Simulation summary

When Fe2Ni3Pt3 (Pmmm) is calculated with r²SCAN + SOC, the Fe orbital magnetic moment (spin quantization axis along c) is 0.079 Bohr magnetons and the μ_orb of Fe (spins ∥ b) is 0.074 Bohr magnetons.
When LaFeIn2 (Cmcm) is calculated with r²SCAN + SOC, the μ_orb of La (spins ∥ b) is -0.019 Bohr magnetons.
We ran r²SCAN + SOC on ScMoF6 (Fm-3m) and found that its Mo orbital magnetic moment (spin quantization axis along c) is -0.074 Bohr magnetons and its orbital moment of Mo for a-axis magnetisation is -0.074 Bohr magnetons.
We ran r²SCAN + SOC on MnFeB (Pnma) and found that its Mn orbital magnetic moment (spin quantization axis along c) is 0.009 Bohr magnetons, its Fe orbital magnetic moment (spin quantization axis along c) is 0.036 Bohr magnetons, its μ_orb of Mn (spins ∥ b) is 0.013 Bohr magnetons and its μ_orb of Fe (spins ∥ b) is 0.039 Bohr magnetons.
When Ti6FeAs2 (P-62m) is calculated with r²SCAN + SOC, the μ_orb of Fe (spins ∥ b) is 0.012 Bohr magnetons and the orbital magnetic moment of iron with spins along [210] is 0.011 Bohr magnetons.
When Sc2CrMn3 (P63/mmc) is calculated with r²SCAN + SOC, the orbital moment of Sc for a-axis magnetisation is -0.002 Bohr magnetons, the orbital moment of Cr for a-axis magnetisation is -0.016 Bohr magnetons, the orbital moment of Mn for a-axis magnetisation is 0.007 Bohr magnetons, the orbital magnetic moment of scandium with spins along [120] is -0.002 Bohr magnetons, the orbital magnetic moment of chromium with spins along [120] is -0.015 Bohr magnetons and the orbital magnetic moment of manganese with spins along [120] is 0.010 Bohr magnetons.
We ran r²SCAN + SOC on Ni2CrSe6 (C2/m) and found that its μ_orb of Cr (spins ∥ b) is -0.015 Bohr magnetons, its orbital magnetic moment of nickel with spins along [0.76 0 1] is 0.004 Bohr magnetons and its orbital magnetic moment of chromium with spins along [0.76 0 1] is -0.004 Bohr magnetons.
We ran r²SCAN + SOC on ZrV(PO4)2 (C2/m) and found that its orbital magnetic moment of vanadium with spins along [−0.22 1 −0.17] is -0.029 Bohr magnetons and its orbital magnetic moment of vanadium with spins along [0.35 0.42 1] is -0.028 Bohr magnetons.
We ran r²SCAN + SOC on MnAl2 (Pnma) and found that its orbital moment of Mn for a-axis magnetisation is 0.021 Bohr magnetons and its μ_orb of Mn (spins ∥ b) is 0.020 Bohr magnetons.
When AgMn2InSe4 (I-42m) is calculated with r²SCAN + SOC, the Mn orbital magnetic moment (spin quantization axis along c) is 0.012 Bohr magnetons and the orbital moment of Mn for a-axis magnetisation is 0.012 Bohr magnetons.
We ran r²SCAN + SOC on VPtGe (P21/m) and found that its μ_orb of V (spins ∥ b) is 0.015 Bohr magnetons and its orbital magnetic moment of vanadium with spins along [1 0 0.08] is 0.023 Bohr magnetons.
When V2NiPd6 (Fmmm) is calculated with r²SCAN + SOC, the orbital moment of V for a-axis magnetisation is 0.022 Bohr magnetons and the orbital moment of Ni for a-axis magnetisation is 0.048 Bohr magnetons.
We ran r²SCAN + SOC on Co2Ni2Ir (C2/m) and found that its orbital magnetic moment of cobalt with spins along [0.12 0 1] is 0.102 Bohr magnetons, its orbital magnetic moment of nickel with spins along [0.12 0 1] is 0.035 Bohr magnetons, its orbital magnetic moment of iridium with spins along [0.12 0 1] is 0.115 Bohr magnetons, its orbital magnetic moment of cobalt with spins along [1 0 0.86] is 0.099 Bohr magnetons, its orbital magnetic moment of nickel with spins along [1 0 0.86] is 0.046 Bohr magnetons and its orbital magnetic moment of iridium with spins along [1 0 0.86] is 0.116 Bohr magnetons.
We ran r²SCAN + SOC on Nb2MnRh3 (Cmmm) and found that its Mn orbital magnetic moment (spin quantization axis along c) is 0.011 Bohr magnetons, its orbital moment of Nb for a-axis magnetisation is -0.008 Bohr magnetons and its orbital moment of Mn for a-axis magnetisation is 0.013 Bohr magnetons.
We ran r²SCAN + SOC on YMnCo3B (P6/mmm) and found that its Mn orbital magnetic moment (spin quantization axis along c) is 0.009 Bohr magnetons and its orbital moment of Mn for a-axis magnetisation is 0.014 Bohr magnetons.
We ran r²SCAN + SOC on YFeF6 (Fm-3m) and found that its orbital magnetic moment of iron with spins along [1 1 −1] is 0.010 Bohr magnetons and its orbital magnetic moment of iron with spins along [1 −1 0] is 0.010 Bohr magnetons.